CuC3NH4I (P-1) was studied in HSE06, where its calculated band-gap energy equals 2.0 eV.

Within r²SCAN + spin-orbit coupling, CdTlAsCl6 (P312) is found to have an energy separation of the spin-split valence bands of 0.00 meV, a valence-band linear Rashba/Dresselhaus spin-splitting coefficient of 0.07 eV Å, a CB spin splitting of 27 meV and a conduction band spin splitting parameter α_c of 0.36 eV Å.

NaRbAs2O6 (C2/c) was studied in r2SCAN, where its electron DOS mass m_de equals 0.55 m_e, its effective conduction band density of states (300 K) equals 1e+19 per cm³, its CB1–CB2 separation equals 1.07 eV, its hole effective mass equals 16 m_e, its hole density-of-states effective mass equals 11 m_e and its N_v at 300 K equals 8.6e+20 per cm³.

Within r²SCAN shifted to the HSE06 gap, BaCeAs2O8 (P-3) is found to have a direct absorption onset at α = 1 μm⁻¹ of 3.62 eV, a calculated onset energy in excess of the band gap E_g of 0.23 eV, a direct absorption onset at α = 10 μm⁻¹ of 3.94 eV, a direct-transition absorption coefficient α(589 nm) of 0.00 per μm and an ideal solar conversion efficiency of a 0.5 micron thick PV cell without phonon-assisted absorption of 0.9 %.